## B11 AuTi in P4/nmm, +1% biaxial strain in the (001) plane
DFT (LDA) results
electronic density of states near the Fermi level (within about 0.2 eV): 0.548 states/eV per atom
⟨v_F⟩: 3.828 10⁵ m/s
total energy per atom referenced to zero strain: 2.011 meV atom⁻¹
⟨σ_∥⟩ (tension positive): 1.997 GPa